Computed values

CAM-B3LYP predicts that stannite-type Cu2CdGeTe4 (shear strain of +3% between the [110] and [001] directions) has a calculated band gap of 2.85 eV.

mBEEF gives ZrVSi2O7 [C2] (↑↓↑↓ spin stacking of (110) planes) a largest spin moment on one atom of 2.670 μB.